DFT results

Crystal; Symmetry; Case; Method; Result
MgZnO2; Pm; -; GGA-PBEsol; formation energy per atom -2.06 eV per atom
WMoSe4; Pmmn; 2D sheet, thickness of 2 layers; MACE-MPA-0+D3(BJ) (machine-learned potential); energy of cleavage 0.50 J/m^2